DFT results

- low-density a-InGaZnO4 model with ρ = 5.53 g·cm⁻³, Zn atom (neighbours O at 1.93, 1.95, 1.97 and 2.01 Å; nearest metal In at 3.11 Å; 2.96 Å from the defect) at interstitial H (charge 0; as H on metal; nearest metals In at 2.1 Å, In at 2.7 Å, In at 2.8 Å, Zn at 3.0 Å and In at 3.4 Å): LAK on r²SCAN geometries (remark: a learned potential made the glass; the isotropic part lacks core polarization; this form is never the stable one in HSE06) ⁶⁷Zn isotropic hyperfine parameter A_iso -9.3 MHz, smallest-magnitude ⁶⁷Zn A-tensor principal component -8.7 MHz, ⁶⁷Zn HFC tensor principal value of intermediate magnitude -9.3 MHz, ⁶⁷Zn HFC tensor principal value of greatest magnitude -10.0 MHz
- gallium zinc oxide (amorphous, 1 Ga per 5 Zn), Zn atom (neighbours O at 1.94, 1.95, 2.00 and 2.08 Å; nearest metal Ga at 2.84 Å; 4.69 Å from the defect) at an O vacancy (charge +1; the missing O was bonded to 1 Ga and 3 Zn; nearest metals Ga at 1.7 Å, Zn at 1.9 Å, Zn at 2.5 Å, Zn at 2.7 Å and Ga at 3.2 Å): HSE06 on r²SCAN geometries (remark: not checked against measurements; a learned potential made the glass; the isotropic part lacks core polarization; this form is never the stable one in HSE06) ⁶⁷Zn isotropic hyperfine parameter A_iso 5.9 MHz, smallest-magnitude ⁶⁷Zn A-tensor principal component 5.3 MHz, ⁶⁷Zn HFC tensor principal value of intermediate magnitude 5.5 MHz, ⁶⁷Zn HFC tensor principal value of greatest magnitude 7.0 MHz